{"compound": "monoclinic HfO2", "system": "point defect S_{O}, on the O site with 3 Hf neighbours at a mean 2.08 Å, net spin 1 μB at charge +1 and 0 μB at charge 0", "method": "HSE06 hybrid DFT", "remark": "it has rearranged away from the named sites; one charge is never the lowest (negative U); such barriers missed their lab check, and real ones can be far lower", "classical electron trapping barrier from configuration-coordinate potential energy curves, defect charge +1 before capture [eV]": 1.12, "nonradiative electron capture barrier in the Marcus approximation, charge state +1 before capture [eV]": 1.72}